DFT results

a hexagonal C(0001)/zircon-type ZrSiO₄(100) Schottky contact was studied in r2SCAN+rVV10 with HSE06 band edges (remark: this method failed a lab check: a barrier's change between two metals on one substrate), where its n-type barrier height equals 2.02 eV and its p-type barrier height equals 4.47 eV.

Within r2SCAN+rVV10, P213 CoSi(110) on P63/mmc TaS2(0001) is found to have a work of separation (WoS) of 0.88 J m⁻², a shortest nearest-neighbor distance across the interface of 2.16 angstrom and a work function of CoSi minus that of TaS₂ of -1.06 eV.